First-principles data

r2SCAN run on CaCo3 [R-3m, #166] finished: largest atomic magnetic moment = 1.97 μ_B, saturation magnetisation μ_0M_s = 0.92 T, unsigned degree of spin polarisation at EF = 56 %, FM stabilisation energy against the most favourable competing order = 103 meV per magnetic atom